Calculated properties

| crystal | system | functional | remark | quadrupole coupling C_Q of ⁶⁷Zn [MHz] |
|---|---|---|---|---|
| melt-quenched amorphous InGaZnO4 (quench rate 3 K/ps) | Zn atom (bonded to 4 O; 2.43 Å from the defect) at interstitial H (charge +1; as a hydroxyl; nearest metals Zn at 2.4 Å, In at 2.6 Å, In at 2.7 Å, In at 2.8 Å and In at 2.8 Å) | LAK on r2SCAN geometries | such values missed their lab check; a learned potential made the glass | 28.4 |